compound, case, theory, remark, ¹¹B nuclear quadrupole coupling eQV_zz/h [MHz]
c-BN, "Zn at the B position, charge 0, spin 1/2, about C3v symmetry, nucleus: B with 4 N at 1.50 to 1.58 Å, 3.19 Å from the atom with the most spin, mean of 6 alike", r2SCAN on HSE06 geometries, "the sign means little, as η is near 1", -0.48